According to LAK on r²SCAN geometries, an H on metal at an O vacancy holding one H (charge +1) in amorphous In-Zn mixed oxide with a molar In-to-Zn ratio of 1:3 (remark: such values missed their lab check, which had only other elements; a learned potential made the glass; some sites aren't minima in HSE06; some sites include a lasting rearrangement of the glass) has a ²H nuclear quadrupole coupling constant C_Q (mean absolute value, 21 sites) of 0.051 MHz, a ²H C_Q magnitude (min. of 21 sites) of 0.029 MHz, a highest absolute value of C_Q(²H) across 21 sites of 0.092 MHz, a SD (1σ) of abs(C_Q) for ²H over 21 sites of 0.016 MHz, a mean ²H abs(C_Q), 7 sites bonded to 1 In and 1 Zn of 0.059 MHz and a mean ²H abs(C_Q), 3 sites bonded to 1 In and 2 Zn of 0.044 MHz.
At the HSE06 on r²SCAN geometries level, an H on metal at an O vacancy holding one H (charge +1) in amorphous In-Ga mixed oxide with a molar In-to-Ga ratio of 1:1 (remark: such values missed their lab check, which had only other elements; a learned potential made the glass; some sites aren't minima in HSE06; some sites include a lasting rearrangement of the glass) shows a mean ²H abs(C_Q), 14 sites bonded to 1 In and 1 Ga of 0.072 MHz.
According to HSE06 on r²SCAN geometries, an H on metal at an O vacancy holding two H (charge 0) in amorphous In2O3 (remark: such values missed their lab check, which had only other elements; a learned potential made the glass; some sites aren't minima in HSE06; some sites include a lasting rearrangement of the glass) has a ²H nuclear quadrupole coupling constant C_Q (mean absolute value, 14 sites) of 0.051 MHz, a ²H C_Q magnitude (min. of 14 sites) of 0.020 MHz, a highest absolute value of C_Q(²H) across 14 sites of 0.070 MHz, a SD (1σ) of abs(C_Q) for ²H over 14 sites of 0.012 MHz, an average absolute quadrupolar coupling constant C_Q of H-2, 8 sites bonded to 2 In of 0.056 MHz and an average absolute quadrupolar coupling constant C_Q of H-2, 4 sites bonded to 3 In of 0.040 MHz.
According to r2SCAN, an H on metal at an O vacancy holding two H (charge 0) in amorphous oxide with a metal composition of In:Ga:Zn = 4:2:3 (remark: such values missed their lab check, which had only other elements; a learned potential made the glass) has a ²H nuclear quadrupole coupling constant C_Q (mean absolute value, 12 sites) of 0.060 MHz, a ²H C_Q magnitude (min. of 12 sites) of 0.033 MHz, a highest absolute value of C_Q(²H) across 12 sites of 0.093 MHz and a SD (1σ) of abs(C_Q) for ²H over 12 sites of 0.019 MHz.
At the LAK on r²SCAN geometries level, an H on metal at an O vacancy holding one H (charge +1) in amorphous oxide with a metal composition of In:Ga:Zn = 2:1:2 (remark: such values missed their lab check, which had only other elements; a learned potential made the glass; some sites include a lasting rearrangement of the glass) shows an average absolute quadrupolar coupling constant C_Q of H-2, 3 sites bonded to 2 Zn of 0.054 MHz.
At the LAK on r²SCAN geometries level, an H on metal at an O vacancy holding one H (charge -1; with two electrons trapped on metals) in amorphous Ga-Zn oxide (Ga:Zn = 5:1) (remark: such values missed their lab check, which had only other elements; a learned potential made the glass; some sites include a lasting rearrangement of the glass) shows a mean ²H abs(C_Q), 8 sites bonded to 1 Ga and 1 Zn of 0.067 MHz.